Computed values

When HfSiSe (P4/nmm, no. 129) is calculated with anisotropic Eliashberg theory in PBEsol (remark: relaxed again to a c axis 11% shorter than its try's), the T$_{c}$ (aniso. Eliashberg) is 0.0 K.
When Ba$_{5}$Sb$_{4}$ (Cmce, no. 64) is calculated with DFT (r2SCAN), the BTE-calculated LTC along the a axis at 300 K using r2SCAN is 0.87 W/(m K), the lattice contribution to the thermal conductivity along b at 300 K (Boltzmann transport, r2SCAN meta-GGA) is 0.83 W/(m K), the κ$_{L}$ along c at 300 K (r2SCAN-BTE) is 0.95 W/(m K), the phonon MFP at 50% of cumulative κ$_{L}$ at 300 K from the Boltzmann transport equation with r2SCAN is 15.0 nm, the isotope-pure κ$_{ph}$ at T = 300 K, averaged over directions (BTE, r2SCAN) is 0.88 W/(m K) and the four-phonon scattering rate of heat-carrying phonons normalized to their total rate at 300 K (Boltzmann equation, r2SCAN functional) is 7.0 %.